At the r2SCAN meta-GGA level, Mn2 Se4 V1 [C2/m, no. 12] shows a second-order elastic constant C11 of 109 GPa, a second-order elastic constant C12 of 49.9 GPa, a second-order elastic constant C13 of 43.8 GPa, a second-order elastic constant C22 of 106 GPa, a second-order elastic constant C23 of 41.6 GPa and a second-order elastic constant C33 of 125 GPa.
At the r²SCAN+rVV10 level, Ba2 S10 Sb4 Si1 [P4₂/mbc, no. 135] shows a DOS effective mass m_d* of the conduction band of 0.47 m_0, a N_C (300 K) of 8.2e+18 cm^-3, an energy difference between the first and second conduction bands of 0.17 eV, a m_h* of 1.0 m_0, a hole density-of-states effective mass of 0.92 m_0 and an effective DOS N_v (T = 300 K) of 2.2e+19 cm^-3.
At the r2SCAN meta-GGA level, Cu1 La1 S3 Sn1 [P2₁/m, no. 11] shows a heat of formation of -1.23 eV/atom.
At the r2SCAN meta-GGA level, Ag1 Pt1 Sr2 [Amm2, no. 38] shows an average Sr Bader charge of 1.33 e, an average Pt Bader charge of -1.65 e and an average Ag Bader charge of -1.01 e.